Calculated properties

According to r2SCAN+rVV10, AsCa4Cl5 (Immm, #71) has a volume of 26.0 Å³ per atom.

At the DFT code (PBE) level, Ir3Cu/Ir(111) at +2% strain, 250 °C shows a d-band centre of -2.03 eV, a lowest exchange energy with the second layer of -0.29 eV, a CO adsorption energy of -2.18 eV, a M-CO stretch of atop CO of 515 cm⁻¹ and a C-O stretch of atop CO of 2032 cm⁻¹.

At the r2SCAN+rVV10 level, AcPbPt2 (Imma, #74) shows a volume of 24.8 Å³ per atom.

At the r2SCAN level, BaLaN2Ni2 (Pmc21, #26) shows a net moment of 0.00 μB per atom.

At the r2SCAN+rVV10 level, MoSnTa2 (Fm-3m, #225) shows an energy of formation of 0.17 eV per atom.

According to r2SCAN, B1 strontium oxide has a hole self-trapping energy of 0.36 eV and a depth of the self-trapped hole's level of 1.32 eV.

According to r2SCAN+D4, Mo2O5Cl2 (C2/m) has an energy of formation of -1.84 eV per atom.

At the HSE06 level, alpha-zinc pyrovanadate shows a calculated band gap of 4.03 eV.

At the DFT code (PBEsol) level, WS2: monolayer WS2 with 3 W removed, structure f7286e shows an energy from the start of -1.14 eV.

At the r2SCAN+rVV10 level, LiBaAs (P-6m2) shows a volume of 26.8 Å³ per atom.

According to PET-MAD, on structures that it relaxed and DFT didn't, the (10-10) surface of CuNi4Y (P-6m2, #187) (remark: on the YNi side of (10−10), nearest to Ni) has a barrier to splitting gaseous N2 by a learned potential, which relaxed the structures of 0.20 eV, a barrier to splitting adsorbed N2 by a learned potential, which relaxed the structures of 1.76 eV, a transition-state energy for splitting N2 by a learned potential, which relaxed the structures of 0.20 eV and an energy of N2's fragments side by side by a learned potential, which relaxed the structures of -1.01 eV.

At the PBE level, Al4Ba (I4/mmm, #139) shows an energy of formation of -0.25 eV per atom. In the lab, it shows a formation enthalpy of -28 kcal/mol (298 K).

According to r2SCAN, the (112) surface of Al2Ir5Zr (P4/mmm, #123) has a work function of 4.92 eV.

According to r2SCAN, Cs3InV2O8 (P-3m1) has an energy of formation of -2.39 eV per atom.

According to r2SCAN, Pa9Th (P4/nmm, #129) has a volume of 25.2 Å³ per atom.

According to r2SCAN, with faces that a learned potential relaxed and DFT didn't, CuTaF6 (P312) has a formation energy of a 5 nm particle, from slabs that a learned potential relaxed and DFT didn't of -2.887 eV per atom.

At the r2SCAN level, Cu2GeS4Zr (Pm, #6) shows a calculated band gap of 0.43 eV.

According to r2SCAN, AsCd2Cl2 (P21/c, #14) has an energy of formation of -0.90 eV per atom.

At the VASP (PBEsol with hybrid band edges) level, Ga-doped Si (10^20.4 cm⁻³) grown at 900 °C shows a log10 of the holes per cm³ of 20.38, a log10 of the compensating charge per cm³ of 18.66, a log10 of the solubility per cm³ of 19.47 and a supersaturation of 0.452 eV.

At the HSE (33% exact exchange) defect and phase energies in mass action level, 11% ZnTe-alloyed ZnSe:As (N_As = 10^17.3 cm⁻³, T_growth = 800 °C, anion share = 0.5) shows a log10 of the solubility per cm³ of 16.66 and a supersaturation of 0.213 eV.

At the VASP (PBEsol with hybrid band edges) level, 10^20.6 cm⁻³ Nb-doped MoS2 from growth at 1025 °C and anion share 1 shows a log10 of the holes per cm³ of 20.60, a log10 of the solubility per cm³ of 20.47 and a supersaturation of 0.170 eV.

According to r2SCAN+rVV10, FKSe2Zr (P21/m, #11) has a net moment of 0.00 μB per atom.

According to PBE, NiAs-type IrSb has a density of 13.03 g/cm³, an energy above competing phases of 103 meV/atom, a cohesive energy of 5.18 eV/atom and a states at Fermi level of 0.52 per eV per atom.

At the r2SCAN level, Ge: germanium with 1 O, 2 P and 1 H added, and 2 Ge removed, in charge state +1, structure 7e85d5 shows an energy from the start of -0.10 eV.

According to our DFT code (PBEsol), Si host + 1 Ge + 1 P − 3 Si (q = −2, config. 71025f) has an energy from the start of -0.09 eV.

At the DFT code (r2SCAN) level, the neutral OV center in 3C-SiC with three side C atoms under (+2, +2, −2)% strain shows a zero-phonon line of 1.084 eV, a Huang-Rhys factor S of 1.51 and a Stark dipole along z of -2.05 D.

At the DFT code (PBE) level, the Σ5(310) symmetric tilt grain boundary of Al with segregated Ni and Y shows a boundary energy of -0.720 J/m², a work of separation of 1.99 J/m² and a segregation energy of -0.972 eV per solute.

At the the study of doping limits (r2SCAN, against HSE06's band edges) level, Ca2OsH6 (Fm-3m) shows a p-type doping limit above the valence-band top of 0.88 eV, a n-type doping limit below the conduction-band bottom of -0.13 eV and a higher doping limit of 0.88 eV.

According to r2SCAN, Co2EuP2 (I4/mmm, #139) (remark: the magnetic order is undecided) has a net moment of 1.63 μB per atom.

According to HSE06, Si(111) terminated with 2/3 SiH3 and 1/3 Cl under −2% strain has an ionisation potential of 4.97 eV and an electron affinity of 4.07 eV.

According to rev-vdW-DF2, BCl2Hf2 (R-3m, #166) has a volume of 18.6 Å³ per atom.

At the DD-RSH-CAM with spin-orbit coupling level, BaMg2I6 (P-31m) shows a calculated band gap of 5.31 eV.